At the LDA on r²SCAN+rVV10 geometries level, a shorted capacitor of polar (Pca21) ZrO2 (001) between Mo(110) electrodes (8 cation planes thick, bcc Mo strained to fit the film, abrupt single-domain model, polarization counted from cubic fluorite, with 1 O added for each outermost cation at its top interface, polarized away from the top interface) (remark: not checked against measurements; an energy is sensitive to the k-mesh; includes any change in the interface's reconstruction) shows an energy change from the stoichiometric interface (relative to O2 at 0 K, uncorrected) of -4.21 eV per O added.

At the PBEsol with a finer k-mesh on r²SCAN+rVV10 geometries level, a short-circuited RuAl(110)/Hf₀.₅Zr₀.₅O₂(001)/RuAl(110) capacitor with a ferroelectric Pca2_1 film (8 cation planes thick, ordered alloy, CsCl-type RuAl strained to fit the film, abrupt single-domain model, polarization counted from cubic fluorite, with 1/2 O added for each outermost cation at its top interface, polarized toward the top interface) (remark: not checked against measurements; includes any change in the interface's reconstruction) shows an energy change from the stoichiometric interface (relative to O2 at 0 K, uncorrected) of -3.71 eV per O added.

At the PBEsol with a finer k-mesh on r²SCAN+rVV10 geometries level, a zero-bias junction of FE Hf₀.₅Zr₀.₅O₂(001) (Pca2_1) with O-terminated RuO₂(100) on both sides (8 cation planes thick, ordered alloy, rutile RuO2 strained to fit the film, abrupt single-domain model, polarization counted from cubic fluorite, with 1 O added for each outermost cation at its top interface, polarized toward the top interface) (remark: not checked against measurements; an energy is sensitive to spin; the reference film became distorted at an interface; includes any change in the interface's reconstruction) shows an energy change from the stoichiometric interface (relative to O2 at 0 K, uncorrected) of -0.24 eV per O added.

According to r²SCAN+rVV10, a shorted capacitor of polar (Pca21) ZrO2 (001) between Ti-ended TiN(111) electrodes (8 cation planes thick, rock-salt TiN strained to fit the film, abrupt single-domain model, polarization counted from cubic fluorite, with 1/2 O added for each outermost cation at its top interface, polarized away from the top interface) (remark: not checked against measurements; includes any change in the interface's reconstruction) has an energy change from the stoichiometric interface (relative to O2 at 0 K, uncorrected) of -5.72 eV per O added.